DFT results

Crystal; Case; Method; Remark; Adsorption energy penalty vs. the clean surface (positive = weaker binding) [eV]
IrF6 adsorbed on Ir(111) precovered with 11.6 Al per nm²; 1.03 nm² cell; optB88-vdW//rev-vdW-DF2; "the same calculation in rev-vdW-DF2 missed its lab check on clean surfaces; the surface itself rearranges; an adsorbed state may be short-lived; it may split as it lands; the search may have missed a lower arrangement of the layer; it binds differently on the clean surface"; -4.71